Simulation summary

BiI3-type FeCl3, (10-14) slab, outermost layer FeCl2, subsurface Cl, from the bulk band edges; HSE06; electron affinity χ 6.18 eV